Task: estimate the DFT (PBEsol) result for Zn diffusion along the (11-24)[1-100] symmetric tilt grain boundary in hcp Ru (remark: the same calculation in r2SCAN missed its lab check).
Answer: E(substitutional Zn) − E(most stable Zn state there) 0.00 eV, ΔE(Zn_Ru–V_Ru) vs. the lowest-energy Zn configuration there 1.48 eV and energy difference between the Zn interstitial or interstitialcy and the most stable state of Zn there 0.73 eV